Simulation summary

rhombohedral Hg1 Se5 Zn4 (R3m) by DFT-HSE06 (remark: or more) => HSE06-calculated hole mass m_h along the highest-mass direction 50 m0
rhombohedral Cd5 S4 Se1 (R3m) by DFT-HSE06 (remark: or more) => HSE06-calculated hole mass m_h along the highest-mass direction 50 m0
HgZn4S5 (R3m) by DFT-HSE06 (remark: or more) => HSE06-calculated hole mass m_h along the highest-mass direction 50 m0